Calculated properties

When Rh7In3 intermetallic [C2/m, monoclinic] is calculated with PET-OMat-S (machine-learned potential), the average volume per atom is 16 Å^3/atom.
We ran r2SCAN meta-GGA on a neutral O interstitial in Zr2Ti5NiSi8 [Pm] (32-atom cell) and found that its near-Fermi-level density of states (DOS, window half-width ≈ 0.4 eV) is 0.445 states/eV per atom.
We ran optPBE-vdW on a neutral vacancy on the platinum sublattice (VPt) in SrMgPt2Sn intermetallic [I-4m2, tetragonal] (25-atom cell) and found that its near-Fermi-level density of states (DOS, window half-width ≈ 0.4 eV) is 0.496 states/eV per atom.
When SrWF5 (strontium tungsten fluoride) [C2/c, monoclinic] is calculated with r2SCAN meta-GGA, the a-axis lattice constant is 9.345 Å, the lattice constant b is 6.770 Å and the c-axis lattice parameter is 8.032 Å.
We ran r2SCAN+SOC on the (100) face of HfAu4Ga intermetallic [Cmmm, orthorhombic] (9.8 Å film) and found that its WF is 4.9 eV.
We ran MACE-MPA-0 (machine-learned potential) on the (001) face of Pt6Ni5P (platinum nickel phosphide) [Immm, orthorhombic] (17.2 Å film) and found that its surface energy σ is 1.8 J/m².
We ran DFT (PBEsol) on a neutral vacancy on the antimony sublattice (VSb) (4-fold site) in RbMg4Sb3 (rubidium magnesium antimonide) [P4/mmm, tetragonal] (32-atom cell) and found that its highest spin magnetic moment among all atomic sites is 0.068 μB.
When zinc at the copper position (ZnCu) in Pt2AuCu intermetallic [P63/mmc, hexagonal] (25% Zn) is calculated with r2SCAN meta-GGA, the near-Fermi-level density of states (DOS, window half-width ≈ 0.4 eV) is 0.530 states/eV per atom.